Compound	Case	Theory	Remark	Result
amorphous InGa3Zn2O8 capped with amorphous HfO2	added C atom (bonded to 1 H at 1.10 Å, 2 O at 1.39 to 1.42 Å and 1 Ga at 2.04 Å; 0.9 Å into the amorphous InGa3Zn2O8 from the interface) at C on O's site with added H (charge +3; 0.7 Å into the amorphous InGa3Zn2O8 from the interface) in a stack	HSE06 ΔSCF	atoms' shifts narrowly missed their lab check; one small model of the interface; includes a wider rearrangement of the stack; atoms move off their sites; a lower structure may be missing	C 1s peak position (binding energy, amorphous InGa3Zn2O8 VBM at zero, calibrated to one experimental peak) 284.37 eV
non-crystalline In–Ga–Zn oxide with [In]:[Ga]:[Zn] = 5:1:3	O atom (bonded to 3 In and 1 Zn; 3.03 Å from the defect) at an O vacancy holding one H (charge +1; as H on metal; the missing O was bonded to 2 In and 1 Zn; nearest metals In at 2.1 Å, In at 2.1 Å, Zn at 2.2 Å, In at 3.2 Å and Zn at 3.2 Å)	HSE06 on r2SCAN geometries	such values missed their lab check; a learned potential made the glass	¹⁷O quadrupolar coupling constant C_Q -1.76 MHz
gaseous WEtCl5	name: pentachloro(ethyl)tungsten	PBE0-D3(BJ)//ωB97X-D3(BJ)	not checked against measurements	IP_vert 9.66 eV; adiabatic ionisation potential (AIP) for forming the rearranged cation 7.24 eV; EA_v 3.37 eV; EA_adiab 3.65 eV; anion vertical electron detachment energy (VEDE) 3.87 eV
α-AlF3(01-12) decorated with a single added AlF3 unit	ligand transfer F* + BCl3 → Cl* + BFCl2, which hands Cl to the added Al atom (originally bonded to 5 F; already with 2 Cl in place of as many F), 1.92 nm² cell	r2SCAN+rVV10	this method missed its lab check on barriers; a higher saddle may lie on the way; other bonds change too; the barrier may be largely the molecule's release from another site	reverse activation barrier relative to the adsorbed products 0.43 eV